Task: estimate the r2SCAN result for LiBiSe2 (R-3m).
Answer: calculated band gap 1.39 eV